Simulation summary

tetragonal VW₇Mo₄Pd₄ in I4mm, No. 107 by r²SCAN+SOC (remark: doubtful: it includes the strain energy of another functional's geometry) -> ΔE_mix vs. P4/nmm V₂MoPd and P4/nmm W₂MoPd 6.459 meV atom⁻¹